Computed values

- Al(CH3CH(CH2)CH3)Cl adsorbed on Al-terminated D023-ZrAl3(110): r²SCAN+rVV10//rev-vdW-DF2 (remark: the same calculation in rev-vdW-DF2 missed its lab check) formation energy referenced to solid Al and gas-phase CH4, HCl and H2 0.37 eV